Computed values

PBE0-D3(BJ)/SMD//B3LYP-D4 predicts that Si-N bond breaking by aqueous NH4⁺/HF2⁻ etchant in the Si nitride model cluster Si(NHSiH3)F2-NHSiH3 (associative reaction path, 1 M etchant as a preformed complex, 3 added explicit waters) (remark: this method missed its lab check; ωB97M-V's Si-N barriers are far below those from measured etch rates) has a Δ‡G at 25 °C (greatest increase from the reactants or any preceding local minimum) of 36.8 kJ mol⁻¹ and a log₁₀(k_TST/s⁻¹) per bond (25 °C, [preassociated etchant] = 1 M) of 6.4.